Task: estimate the ωB97X-D3(BJ) result for gaseous MoO(NMe2)2⁻ (doublet, anion of: bis(dimethylamido)oxomolybdenum).
Answer: minimum Hirshfeld spin population on a single dimethylamido ligand 0.05 and max. Hirshfeld spin on one NMe2 ligand 0.07

Task: estimate the ωB97X-D3(BJ) result for gaseous HfH(NMe2)3⁻ (doublet, anion of: tris(dimethylamido)hydridohafnium) (remark: more diffuse functions might bind the anion more; the ion is at best metastable).
Answer: minimum Hirshfeld spin population on a single dimethylamido ligand 0.04 and max. Hirshfeld spin on one NMe2 ligand 0.16

Q: What does ωB97X-D3(BJ) give for gaseous TiCl(NMe2)2⁻ (triplet, anion of: chlorobis(dimethylamido)titanium) (remark: a ground state's spin is unsure)?
A: The minimum Hirshfeld spin population on a single dimethylamido ligand is 0.05 and the max. Hirshfeld spin on one NMe2 ligand is 0.09.

Q: What does ωB97X-D3(BJ) give for gaseous AlMe(NMe2)2⁺ (doublet, cation of: bis(dimethylamido)(methyl)aluminium)?
A: The minimum Hirshfeld spin population on a single dimethylamido ligand is 0.03 and the max. Hirshfeld spin on one NMe2 ligand is 0.94.

Task: estimate the ωB97X-D3(BJ) result for gaseous Hf(MeCp)(NMe2)2 (name: bis(dimethylamido)(methylcyclopentadienyl)hafnium).
Answer: minimum Hirshfeld spin population on a single dimethylamido ligand 0.02 and max. Hirshfeld spin on one NMe2 ligand 0.03

Task: estimate the ωB97X-D3(BJ) result for gaseous HfF(NMe2)3⁺ (doublet, cation of: tris(dimethylamido)fluorohafnium).
Answer: minimum Hirshfeld spin population on a single dimethylamido ligand 0.07 and max. Hirshfeld spin on one NMe2 ligand 0.89

Task: estimate the ωB97X-D3(BJ) result for gaseous ZrCp(NMe2)3⁺ (doublet, cation of: (cyclopentadienyl)tris(dimethylamido)zirconium).
Answer: minimum Hirshfeld spin population on a single dimethylamido ligand 0.01 and max. Hirshfeld spin on one NMe2 ligand 0.92

Task: estimate the ωB97X-D3(BJ) result for gaseous TiF2(NMe2)2⁺ (doublet, cation of: bis(dimethylamido)difluorotitanium).
Answer: minimum Hirshfeld spin population on a single dimethylamido ligand 0.33 and max. Hirshfeld spin on one NMe2 ligand 0.84

Task: estimate the ωB97X-D3(BJ) result for gaseous HfF(NMe2)3⁻ (doublet, anion of: tris(dimethylamido)fluorohafnium) (remark: the ion is at best metastable).
Answer: minimum Hirshfeld spin population on a single dimethylamido ligand 0.04 and max. Hirshfeld spin on one NMe2 ligand 0.08

Q: What does ωB97X-D3(BJ) give for gaseous SnMe(NMe2)3⁺ (doublet, cation of: tris(dimethylamido)(methyl)tin)?
A: The minimum Hirshfeld spin population on a single dimethylamido ligand is 0.00 and the max. Hirshfeld spin on one NMe2 ligand is 0.95.

Task: estimate the ωB97X-D3(BJ) result for gaseous BMe(NMe2)2⁺ (doublet, cation of: bis(dimethylamino)(methyl)borane).
Answer: minimum Hirshfeld spin population on a single dimethylamido ligand 0.04 and max. Hirshfeld spin on one NMe2 ligand 0.89